Simulation summary

## beta-B<sub>2</sub>O<sub>3</sub> [Cmc2<sub>1</sub>]
TASK results
calculated smallest vertical gap minus fundamental gap at the TASK level: 0.19 eV

## monoclinic BiO<sub>2</sub> [C2/c]
r²SCAN with independent particles and HSE06's gap results
polarization anisotropy of the absorption onset: 0.21 eV
independent-particle electronic dielectric constant: 5.56
maximum theoretical power conversion efficiency (PCE) of a solar absorber layer 500 nm thick: 13.2 %
absorption coefficient at 589 nm: 0.00 per μm